Calculated properties

## NiSi (Pnma), interstitial P, most stable site, P takes a site of Ni and pushes that atom out, P next to 3 Ni and 4 Si, host Ni displaced off the lattice sites, P taken from PH3 with release of H2
PBEsol on rescaled r2SCAN geometries results
remark: not checked against measurements
solution energy E<sub>sol</sub> excluding zero-point energy: 2.53 eV
solution energy E<sub>sol</sub> with r²SCAN ZPE: 2.36 eV